Simulation summary

Calculations on FeSi2 [C2/m] with r²SCAN yield a density of 5.15 g/cc, an E_hull (compound itself excluded from the hull) of 136 meV per atom, a cohesive energy (E_coh) of 4.81 eV per atom and a D(EF) of 0.33 per eV per atom. In the lab, FeSi2 (β, Cmce) shows a density of 4.93 g/cm³ (300 K).
With GGA-PBEsol, we obtain for ZrPtAu [Pnma] an atomic volume of 17.6 A^3/atom.
With r²SCAN+rVV10, we obtain for the (110) surface of LiCa [Pm-3m] a WF of 3.09 eV.
Calculations on an alpha-VIr(110) slab with r²SCAN+rVV10 yield a specific surface energy of 2.96 J/m^2.
Calculations on solute Sb in host Cu (T = 300 °C, +1.5 GPa applied) with PBEsol energies in the five-frequency model (remark: positive pressure is hydrostatic tension) yield a solute diffusion activation energy of 1.65 eV.
Calculations on CuNbF6 [P312] with r²SCAN yield a formation enthalpy of -2.82 eV per atom.
Calculations on YZrSb [I4/mmm] with r²SCAN yield a density of 6.57 g/cc, an E_hull (compound itself excluded from the hull) of 15 meV per atom, a cohesive energy (E_coh) of 5.06 eV per atom and a D(EF) of 0.92 per eV per atom.
Calculations on Rb2RaO2 [P-3m1] with r²SCAN+rVV10 yield an atomic volume of 24.9 A^3/atom.
With r²SCAN, we obtain for AlN: AlN with 1 C and 3 O added, and 1 Al and 2 N removed, in charge state −1, structure 77b967 an E − E_start of -3.07 eV.
With r²SCAN+D4, we obtain for UWO6 [Amm2] a magnetization M of 0.00 Bohr magnetons per atom.
Calculations on SrPtAl2 [Cmcm] with GGA-PBEsol yield an atomic volume of 21.7 A^3/atom.
With PBEsol, we obtain for Ge: germanium with 2 N and 1 Si added, in charge state +2, structure a60867 an E − E_start of -0.88 eV.
With r²SCAN+rVV10, we obtain for LiAg2I3 [Imm2] a magnetization M of 0.00 Bohr magnetons per atom.
Calculations on K2VO2(PO4) [Cc] with r²SCAN yield a formation enthalpy of -2.50 eV per atom.
With r²SCAN, we obtain for the (001) surface of ScBeAlC2 [P2/m] a specific surface energy of 1.68 J/m^2.
Calculations on an YbAu2(121) slab [Imma] with r²SCAN+rVV10 yield a specific surface energy of 1.06 J/m^2.